Crystal & Symmetry & Method & Shortest distance from Al to its first shell of neighbours [Å] & Longest distance from Al to its first shell of neighbours [Å] \\
\hline
Al2PAs & Cm & DFT (PBEsol) & 2.368 & 2.457 \\
Al$_3$GaZn$_2$O$_8$ & Cm, monoclinic & DFT (PBE) & 1.757 & 2.049 \\
SnAgAl$_3$ & Cm, monoclinic & DFT (PBEsol) & 2.712 & 3.320 \\
Al$_4$W & Cm, monoclinic & DFT (r2SCAN) & 2.538 & 3.312 \\
AlB$_3$N$_4$ & Pm, monoclinic & DFT (PBEsol) & 1.822 & 1.948 \\
AlIn$_2$AsSb$_2$ & Pm, monoclinic & DFT (PBE) & 2.598 & 2.726 \\
Al$_2$GaInSbAs$_3$ & Pm, monoclinic & DFT (PBEsol) & 2.492 & 2.598 \\
Al$_3$Ga$_3$N$_4$P$_2$ & Cm, monoclinic & DFT (PBEsol) & 1.873 & 2.003 \\